- Ti₂RhCu₂Ge₂Si₂ (space group P4/nmm, #129), non-spin-polarized: r2SCAN density 6.64 g/cm³, cohesive energy 4.82 eV/atom, states at Fermi level 0.358 per eV per atom
- HfTiSbSe₆ (space group P2₁/m, #11): r²SCAN+rVV10 density 5.88 g/cm³, energy above competing phases 39 meV/atom, cohesive energy 4.40 eV/atom, states at Fermi level 0.18 per eV per atom
- YBi2CuO6 (space group Pbca), no spin: r²SCAN+rVV10 density 7.74 g/cm³, cohesive energy 4.86 eV/atom
- InGaBiSb (space group R3m): r²SCAN+rVV10 density 6.47 g/cm³, energy above competing phases 54 meV/atom, cohesive energy 2.82 eV/atom, states at Fermi level 0.05 per eV per atom
- Pa₂OsAl₃ (space group P6₃/mmc, #194): r2SCAN density 10.87 g/cm³, cohesive energy 5.72 eV/atom, states at Fermi level 0.719 per eV per atom
- BiNi₂TiO₆ (space group Pnma, #62): r²SCAN+U+rVV10 density 7.09 g/cm³, energy above competing phases 56 meV/atom
- Hf₅Fe₂Cu (space group P4/mmm, #123): r2SCAN density 12.73 g/cm³, energy above competing phases 71 meV/atom, cohesive energy 5.71 eV/atom, states at Fermi level 0.63 per eV per atom
- calcium dicarbide (CaC₂) (space group P4₂/mnm, #136): r2SCAN density 2.49 g/cm³, energy above competing phases 257 meV/atom, cohesive energy 5.75 eV/atom, states at Fermi level 0.42 per eV per atom [observed: CaC2 (C11 tetragonal, I4/mmm): density 2.22 g/cm³]
- ScTeI₇ (space group P2₁/c, #14): r²SCAN+rVV10 density 4.88 g/cm³, energy above competing phases 12 meV/atom, cohesive energy 2.58 eV/atom
- HoGaBr₆ (space group P2₁/c, #14), non-spin-polarized: r²SCAN+rVV10 density 4.48 g/cm³
- caesium platinide (Cs₂Pt) (space group P6₃/mmc, #194): r2SCAN density 6.71 g/cm³, cohesive energy 2.43 eV/atom
- TiNi₆Si (space group Fm3̄m, #225): r2SCAN density 8.17 g/cm³, cohesive energy 5.06 eV/atom, states at Fermi level 0.252 per eV per atom